crystal, space group, case, functional, remark, integrated spin magnetization in the atom's Voronoi volume [electrons]
Si, -, "C_{Si}-Va_{Si} pair, charge +1, spin 1/2, about C3v symmetry, nucleus: Si with 1 C at 1.91 Å and 3 Si at 2.38 to 2.41 Å, 1.91 Å from the atom with the most spin, mean of 3 alike", r²SCAN on HSE06 geometries, sensitive to the k-mesh, -0.001
4H-SiC, P63mc, "F on C's site next to a vacancy of C, 4H polytype, charge +2, spin 1/2, on the quasi-cubic site of C and the quasi-cubic site of C, about C1 symmetry, nucleus: C with 4 Si at 1.86 to 1.90 Å, 4.85 Å from the atom with the most spin", r²SCAN on HSE06 geometries, -, 0.051